Simulation summary

| formula | symmetry | system | functional | remark | N↑ − N↓ in the atom's Voronoi cell [electrons] |
|---|---|---|---|---|---|
| c-Si | - | substitutional cadmium, charge -1, spin 1/2, about Cs symmetry, nucleus: Si with 4 Si at 2.34 to 2.36 Å, 6.12 Å from the atom with the most spin | DD-PBE0 on HSE06 geometries | sensitive to the k-mesh | 0.020 |
| 4H-CSi | - | carbon vacancy adjacent to a silicon vacancy, 4H polytype, charge -3, spin 1/2, on the hexagonal site of C and the quasi-cubic site of Si, about Cs symmetry, nucleus: Si with 4 C at 1.87 to 1.90 Å, 6.2 Å from the atom with the most spin, mean of 2 alike | r²SCAN on HSE06 geometries | - | 0.011 |
| beta-Si3N4 | P63/m | interstitial Ta, charge +3, spin 1, about S6 symmetry, nucleus: Ta with 6 N at 2.34 Å, part of the defect and with the most spin | PBEsol on HSE06 geometries | - | 1.477 |
| alpha-quartz SiO2 | P3221 | interstitial O, charge +1, spin 1/2, about C1 symmetry, nucleus: Si with 4 O at 1.57 to 1.78 Å, 1.78 Å from the atom with the most spin | r²SCAN on HSE06 geometries | - | -0.003 |